Simulation summary

Calculations on an Al_i center in α-Ga2O3 in R-3c (+3 charge state, 1 × 10²⁰ defects per cm³, excluding scattering by free carriers, isotropic average) with HSE06 (partly with r²SCAN force constants) + T-matrix and Boltzmann transport (remark: the same calculation in r2SCAN missed its lab check on dopants that give free carriers; the defect's scattering is probably a little low) yield a drop in κ_lat at T = 300 K of 25 % and an increase in inverse thermal conductivity at 300 K of 23 m K/kW.